an O vacancy with added 2 H near the interface of amorphous Al2O3 on bixbyite In2O3(001), 0.1 Å into the amorphous Al2O3 from interface 1
functional: HISS
remark: one site in one model; a metastable level in HSE06; the passivant doesn't stay bonded at the defect; includes a wider rearrangement of the stack; its depth differs with its charge; the same calculation in HSE06 missed its lab check
transition level above valence band of bixbyite In2O3 (+3/+2): 2.93 eV